DFT results

Task: estimate the r2SCAN meta-GGA result for hexagonal close-packed Zn.
Answer: net magnetic moment μ 0.00 μB/atom

Task: estimate the r2SCAN+rVV10 result for Co3InSn2 (P6/mmm).
Answer: shear modulus μ 68 GPa and elastic modulus 172 GPa

Q: What does r2SCAN meta-GGA give for FeCo4 (I4/m, no. 87)?
A: The highest magnetic moment on any atom is 2.99 μB, the net magnetization is 2.20 T, the unsigned degree of spin polarisation at E_F is 64 % and the energy gain of the FM state over the most stable alternative spin configuration is 318 meV per magnetic atom.
Measurements on Fe0.2Co0.8 (alloy) find a saturation moment per atom of 1.95 μB.

Q: What does r2SCAN, quasi-harmonic to first order give for WGeAs (C2/m, no. 12)?
A: The α_V/3 at room temperature (r2SCAN) is 6.5 10⁻⁶/K, the r²SCAN mean coefficient of linear thermal expansion (CLTE) between 300 and 1000 K is 6.9 10⁻⁶/K, the mode-averaged Grüneisen parameter at room temperature calculated with the r²SCAN functional is 1.36 and the r2SCAN thermal pressure coefficient at room temperature is 3.12 MPa/K.

Task: estimate the r2SCANh result for Pr2Zr2O7 (Fd-3m, no. 227) (remark: 4f levels left out).
Answer: calculated min. direct gap 5.17 eV

Task: estimate the r2SCAN meta-GGA result for a (100)-oriented surface of LiNi4Zn8 (I4/mmm, no. 139) (non-spin-polarized).
Answer: surface formation energy 1.33 J/m^2

Q: What does r2SCAN+rVV10 give for BaAg2GeS4 (I-42m)?
A: The ω_max(Γ) without LO-TO splitting is 394 1/cm, the frequency ω of the phonon with the highest infrared intensity is 394 1/cm, the relative contribution of the strongest band to the total infrared intensity is 31 %, the integrated molar absorption coefficient of the strongest IR line is 647 km/mol per formula unit and the total integrated infrared absorption intensity per unit volume is 11.05 km/mol per Å³.

Task: estimate the r2SCAN meta-GGA result for Pd4Au3 (R-3m).
Answer: formation enthalpy -0.01 eV/atom

Task: estimate the r2SCAN, from the optical spectrum result for SrPt2B (P6222, no. 180).
Answer: plasma frequency of the Drude term 2.90 eV

Task: estimate the r2SCAN+rVV10 result for Zn3Zr2O7 (Cmc21, no. 36).
Answer: volumetric mass density 5.96 g cm⁻³, E_compound − E_competing phases 111 meV per atom and energy of cohesion 5.68 eV/atom

Q: What does r2SCAN meta-GGA give for Ba3Nb2O8 (R-3, no. 148)?
A: The calculated bandgap is 5.29 eV.

Task: estimate the r2SCAN+rVV10, from the Fermi surface result for LiSn3Se4 (I4/mmm, no. 139).
Answer: mean intraband plasma frequency 3.46 eV